HSE06 predicts that La$_3$MgN$_3$ (space group #123) has a calculated band gap of 0.00 eV.

r2SCAN+rVV10 predicts that Na$_2$CaMgSb$_2$ (space group #26) has a mean Bader basin volume (Na) of 10.9 Å³, a mean Bader basin volume (Ca) of 15.7 Å³, a mean Bader basin volume (Mg) of 7.9 Å³ and a mean Bader basin volume (Sb) of 60.0 Å³.